Simulation summary

compound	symmetry	system	theory	remark	result
trigonal Nb2TaN3	P-3m1, trigonal	neutral N vacancy defect (site 1 of 4), 48 atoms per supercell	r2SCAN	-	average outward movement of the atoms coordinating the defect site -0.016 Å; max. displacement of host atoms 0.040 Å
monoclinic NbP4	C2/c, monoclinic	-	mBEEF	doubtful: it includes the strain energy of another functional's geometry	heat of formation -0.34 eV atom⁻¹
tetragonal ZnPd3Sr2Si4	P-4m2, tetragonal	-	r2SCAN	-	electronic density of states near the Fermi level (within about 0.4 eV) 0.382 states/eV per atom
rhombohedral ditin trioxide (Sn2O3)	R-3, rhombohedral	2D sheet, 1 layer thick	sX-LDA	-	ionization potential 6.13 eV
MgSn2Sb2	Cmc21	(100) surface, 9.5 Å film	PBEsol	-	electronic density of states near the Fermi level (within about 0.2 eV) 0.373 states/eV per atom
tetragonal AuPdLaGe2	P4/nmm, tetragonal	-	r2SCAN	-	heat of formation -0.79 eV atom⁻¹
NiTi	Pnma	(010) surface, 6.1 Å film	r2SCAN	-	workfunction 4.35 eV
rhombohedral ScYLa2(11-20) slab	R3m, rhombohedral	slab thickness = 3.5 Å	PBEsol	-	electronic density of states near the Fermi level (within about 0.2 eV) 2.566 states/eV per atom
tetragonal Cu2AuRh	P4/mmm, tetragonal	-	TM	-	electronic density of states near the Fermi level (within about 0.2 eV) 1.034 states/eV per atom; mean Fermi speed 2.943 10⁵ m/s
orthorhombic Sn2BaF5I	Pmma, orthorhombic	neutral Ba vacancy defect, 36-atom cell, μi = μi(pure element)	r2SCAN	-	formation energy 9.31 eV
orthorhombic TaScC2	Pmmn, orthorhombic	B atom occupying a C lattice site (next to 2 Sc and 4 Ta), 12.5% B doping	r2SCAN	-	unit cell dimension a 3.220 Å; b 4.549 Å; c 6.500 Å; average distance from the impurity site to the 6 nearest atoms 2.319 Å; volume change per atom 1.359 %
rhombohedral Al3CuCo	R3m, rhombohedral	-	r2SCAN	doubtful	K0 115 GPa
rhombohedral TiZrMg2O6	R3, rhombohedral	-	PBEsol	-	optical absorption threshold at 10 per micron 3.824 eV; R(589 nm) 15.32 %; real part of the complex refractive index at 589 nm 2.286; extinction coefficient k at 589 nm 0.000; real part of the complex refractive index at 193 nm 2.107; extinction coefficient k at 193 nm 1.128
tetragonal Pt4Ni2CoFe	I4/mmm, tetragonal	-	PBEsol	doubtful: the cell and its end members may not have kept one structure	energy of mixing ΔE_mix (reference states: FeCoPt6 and FeCoNi6, both in space group Fm-3m) -42.76 meV atom⁻¹
tetragonal GaBa3O5	I4/mcm, tetragonal	-	OFR2	-	electronic density of states near the Fermi level (within about 0.4 eV) 1.057 states/eV per atom
hexagonal lithium borocarbide (LiBC)	P6_3/mmc, hexagonal	(11-20) slab, slab thickness = 5.5 Å	vdW-DF-cx	doubtful: it includes the strain energy of another functional's geometry	surface energy per unit area 2.99 J/m2
orthorhombic WZrMn2O8	Cmmm, orthorhombic	-	r2SCAN	not the ground state	unit cell dimension a 6.517 Å; b 7.016 Å; c 6.031 Å; crystallographic density Dx 6.178 g/cm3; mean NN distance 1.933 Å; shortest interatomic contact 1.897 Å
tetragonal Pd4RhTi5(110) slab	P4/mmm, tetragonal	slab thickness = 8.0 Å	HSE06	doubtful: it includes the strain energy of another functional's geometry	surface energy per unit area 1.93 J/m2
tetragonal AlAuTi(110) slab	I4mm, tetragonal	slab thickness = 4.1 Å	MGGAC	-	workfunction 4.51 eV
Cd3STe2	Imm2	neutral S vacancy, 30-atom cell, from the pure elements	HSE06	doubtful: it includes the strain energy of another functional's geometry	formation energy 2.80 eV
chromium gallium carbide MAX phase	P6_3/mmc, hexagonal	Na atom occupying a Cr lattice site, 1 out of 16	r2SCAN	doubtful: the cells may be in different spin or electronic states, so their differences needn't come from the stated change	substitution energy E_sub 0.20 eV
MgCdSSe	P4/mmm	(110) surface, 8.2 Å film	r2SCAN	-	surface energy per unit area 0.34 J/m2
TiSnSe4	P-1	Hf substituting for Sn, 1 in 4	TM	doubtful: it includes the strain energy of another functional's geometry	substitution energy E_sub -2.87 eV
orthorhombic AlPd3Ni4	Fmmm, orthorhombic	-	HSE06	-	calculated band gap 0.00 eV